Computed values

DFT-PBEsol gives Ni<sub>4</sub>Cu<sub>3</sub>In<sub>7</sub> in P3m1 (remark: doubtful) a formation energy per atom of 0.25 eV atom⁻¹.
DFT-PBEsol gives SnSiO<sub>4</sub> in F-43m a formation energy per atom of -2.02 eV atom⁻¹.
DFT (LDA) predicts that GeSi<sub>3</sub>C<sub>3</sub>Sn in Pm has a formation energy per atom of 0.33 eV atom⁻¹.
DFT (r2SCAN) predicts that GeTa<sub>4</sub>C<sub>4</sub>Sn in P3m1 has a formation energy per atom of 0.08 eV atom⁻¹.